Computed values

Crystal, Theory, Remark, Index of refraction, Optical birefringence, expt.
geikielite (magnesium titanate), PBE+D3, "of the electrons alone, at long wavelengths", 2.17, 0.297, "refractive index 2.19 (geikielite (hexagonal), mean index)"